Calculations on monoclinic Pa2IBr8 (C2/m) with r2SCAN+rVV10 yield a hole effective mass at 2° from the c axis of 10 mₑ.
Calculations on monoclinic Sr2CoPoO6 (P21/c) with r2SCAN+U yield a hole effective mass perpendicular to the ab plane of 1.1 mₑ, an a-axis hole effective mass of 1.7 mₑ and a hole mass along the b-axis of 1.7 mₑ.
Calculations on orthorhombic Sr2MgP2 (Cmc21) with r2SCAN+rVV10 yield an a-axis hole effective mass of 0.56 mₑ, a hole mass along the b-axis of 1.4 mₑ and a mh* along c of 1.8 mₑ.
With r2SCAN+rVV10, we obtain for orthorhombic Ba5Bi4 (Cmce) a mh* along c of 0.36 mₑ, a hole mass along the b-axis of 0.56 mₑ and an a-axis hole effective mass of 4.2 mₑ.
With r2SCAN, we obtain for triclinic Cs2HgB9Se9 (P-1) an effective mass of holes at an angle of 3° to [011] of 1.2 mₑ, an effective mass of holes at an angle of 16° to [01−1] of 7.7 mₑ and an effective mass of holes at 15° to the bc-plane normal of 29 mₑ.
With r2SCAN+rVV10, we obtain for monoclinic KZnInCl4 (P21/m) a hole mass along the b-axis of 1.0 mₑ, a hole mass 3° off the ab-plane normal of 1.3 mₑ and a hole effective mass at 3 degrees from the crystallographic a direction of 5.0 mₑ.
With r2SCAN, we obtain for Cu2InGaSe4 (I-42m) a mh* (ab plane) of 0.62 mₑ and a mh* along c of 0.71 mₑ.
Calculations on Ca6AlCr3Si6O24 (C2/c) with r2SCAN+U yield a mh* along c of 8.6 mₑ, an effective mass of holes normal to the (100) plane of 9.2 mₑ and a hole mass along the b-axis of 14 mₑ.
With r2SCAN+rVV10, we obtain for RaPbSe2 (Pmm2) a hole mass along the b-axis of 0.26 mₑ, an a-axis hole effective mass of 0.90 mₑ and a mh* along c of 1.2 mₑ.
With r2SCAN, we obtain for tetragonal BaAg2PbF8 (I-4) a mh* (ab plane) of 6.5 mₑ and a mh* along c of 12 mₑ.
Calculations on Na5CaH7 (Cmcm) with r2SCAN yield an a-axis hole effective mass of 2.6 mₑ, a hole mass along the b-axis of 2.8 mₑ and a mh* along c of 5.2 mₑ.
With r2SCAN+rVV10, we obtain for rhombohedral K4CdAsP (R3m) a mh* (ab plane) of 2.6 mₑ and a mh* along c of 11 mₑ.